Simulation summary

DFT-PBEsol gives V<sub>N</sub><sup>0</sup> (next to 6 Nb) in TaNb<sub>2</sub>N<sub>3</sub> (P-6m2) (+1.5% biaxial strain in the (0001) plane, 24-atom supercell) a density of states within about 0.4 eV of the Fermi level of 0.339 states/eV per atom.

DFT-r2SCAN gives F substituting for O in rutile VO2 (P42/mnm) (12.5% F) a density of states within about 0.4 eV of the Fermi level of 0.357 states/eV per atom, a spin polarisation near the Fermi level of 99.91 %, a net spin moment of the cell of 5 μB and a largest spin moment on one atom of 1.150 μB.

DFT-r2SCAN gives B substituting for N (site 3 of 4) in WMoN2 (P3m1) (25% B) a density of states within about 0.4 eV of the Fermi level of 0.315 states/eV per atom.

revPBE gives La<sub>2</sub>H<sub>5</sub> (I4<sub>1</sub>/amd) a density of states within about 0.4 eV of the Fermi level of 0.185 states/eV per atom.